Simulation summary

r²SCAN predicts that a dilute solid solution of magnesium in Hf$_{3}$ZrN (Cm) has an E$_{sol}$(Mg_Zr) of 0.62 eV, a Zr-site substitutional solution enthalpy of Mg at solute saturation of 0.64 eV and a change in supercell volume on replacing one zirconium atom with magnesium of -1.5 Å³.

r2SCAN+U predicts that CaZnGeO4 (Pnma) has a G of 45 GPa and a modulus of elasticity of 119 GPa.